Simulation summary

Q: What does r2SCAN give for cubic Fe9Rh7 (Pm-3m)?
A: The interband ε2 (0.5 eV) is 18, the interband ε2 (0.75 eV) is 26, the interband ε2 (1 eV) is 46, the interband ε2 (1.25 eV) is 28, the interband ε2 (1.5 eV) is 22 and the interband ε2 (2 eV) is 26.